Calculated properties

crystal	case	theory	remark	result
P42/nmc-phase ZrO2 with 6.25% Y and 6.25% Gd cation substitution, compensated by vacancies on 3.12% of the O sites	stress-free, one quasi-random Zr28Y2Gd2O62 cell	HSE06	not checked against measurements; the tetragonal cell is distorted, and is tetragonal only on average	shortest edge of the pseudocubic cell 5.129 Å; middle edge of the pseudocubic cell 5.134 Å; longest edge of the pseudocubic cell 5.161 Å
the gas-phase reaction Sn(allyl)Cl3 → SnCl3 + allyl	-	PBE0-D3(BJ)	-	shortest Sn-C distance to the leaving ligand in the reactant 2.147 Å; longest Sn-C distance to the leaving ligand in the reactant 3.881 Å; total Wiberg-Mayer bond order to the leaving ligand 0.86; relaxed force constant of the bond that breaks 191 N/m; Bader charge on the leaving ligand in the reactant -0.21 e; electronic dissociation energy to unrelaxed fragments 268 kJ/mol
pristine TiN(100)	F atom (bonded to Hf, and to Ti of the surface; one of 4 alike) of intact adsorbed HfF4, coverage 0.86 per nm²	PBEsol ΔSCF on r2SCAN+rVV10 geometries	its lab check passed, but had no case like this	core-level F 1s binding energy (from the Fermi level, calibrated to one measured line) 685.75 eV
ZnF2* on Rh(111)	-	rev-vdW-DF2	this method missed its lab check on binding energies; some starts fell apart, so it may be short-lived	harmonic free energy of adsorption at 10 Pa (200 °C) -0.24 eV; harmonic free energy of adsorption at 10 Pa (300 °C) -0.03 eV; harmonic free energy of adsorption at 10 Pa (400 °C) 0.17 eV
P42/nmc-phase ZrO2 with 3.12% La and 3.12% Ga cation substitution, compensated by vacancies on 1.56% of the O sites	stress-free, one quasi-random Zr30LaGaO63 cell	LDA	the same calculation in r2SCAN+rVV10 missed its lab check	energy relative to the polar Pca21 phase -27.5 meV per formula unit
gas-phase electron-impact dissociative ionization NiI + e⁻ → Ni⁺ + I + 2e⁻	-	r2SCAN-D4//ωB97X-D3(BJ)	not checked against measurements; includes a large, rough spin-orbit shift	thermochemical threshold energy at 0 K 11.09 eV
Fe_Hf point defect in suspended monolayer 1T-HfS2	-	r2SCAN+rVV10 + SOC	such values missed their lab check	transition level above valence band (0/-1) 0.46 eV; transition level below conduction band (0/-1) 1.10 eV; transition level relative to the vacuum level (0/-1) -6.18 eV; transition level above valence band (-1/-2) 1.70 eV; transition level below conduction band (-1/-2) -0.14 eV; transition level relative to the vacuum level (-1/-2) -4.94 eV
sinoite (disilicon dinitride oxide)	silicon vacancy adjacent to a fluorine-on-oxygen substitution (V_Si–F_O), in its lowest form at each charge	HSE06	the supercell may bias an open shell's anisotropy; not checked against measurements	slope of the formation energy with tensile biaxial strain in the (001) plane (charge -2, Fermi level at the valence band top) -194 meV/%; slope of the formation energy with tensile strain under uniaxial stress along [100] (charge -2, Fermi level at the valence band top) -90 meV/%